First-principles data

rhombohedral NiTiSi₄ [R3̄m, rhombohedral], under uniaxial strain of -1.5% in the [112̄0] direction; r²SCAN; average DOS within approximately ±0.2 eV of the Fermi level: 0.323 states/eV per atom; E(ε) − E(0): 1.863 meV/atom; uniaxial stress (tension positive): -2.654 GPa
AgIn2GaF6 [P-3m1]; LDA; volume per atom: 16.0 Å^3/atom
tetragonal SnZr₂Zn [I4/mmm, tetragonal], with the lattice vectors of MgZr₂Sn; GGA-PBEsol; bulk resistivity × MFP, basal plane: 11.73 10⁻¹⁶ Ω m²; c-axis resistivity–mean free path product: 22.73 10⁻¹⁶ Ω m²
trigonal ordered Zr₀.₅Ti₀.₅SSe [P3m1, trigonal]; rVV10; ΔEf: -1.36 eV atom⁻¹
tetragonal In₂AuCuS₄ [I4̄, tetragonal]; r²SCAN+rVV10 (remark: doubtful: it includes the strain energy of another functional's geometry); ΔEf: -0.55 eV atom⁻¹
monoclinic BiBa₆Sb₂Br₃ [C2/m, monoclinic]; r²SCAN+SOC; volume per atom: 43.0 Å^3/atom
NbV2B6 [P6/mmm]; MS2; average DOS within approximately ±0.2 eV of the Fermi level: 0.416 states/eV per atom
monoclinic ordered HgS₀.₂₅Te₀.₇₅ [Cm, monoclinic]; PET-OMat-S (machine-learned potential); bulk modulus: 36 GPa
orthorhombic CdLaSi [Cmcm, orthorhombic]; MACE-MPA-0 (machine-learned potential); volume per atom: 25.2 Å^3/atom
Sc4Pb3Ge [Cm]; PET-OMAD-S (machine-learned potential); ΔEf: -0.48 eV atom⁻¹
orthorhombic Ga₂AlNAs₂ [Imm2, orthorhombic]; GGA-PBEsol; bulk modulus: 93 GPa
trigonal ordered Ga₀.₅In₀.₅AlO₃ [P3̄m1, trigonal]; SevenNet-l3i5 (machine-learned potential); C44: 109.9 GPa; Poisson's ratio (Voigt–Reuss–Hill average): 0.304; speed of sound (longitudinal, polycrystalline): 7.627 km s⁻¹; polycrystalline shear wave velocity: 4.048 km s⁻¹; Debye temperature derived from elastic moduli: 613.7 K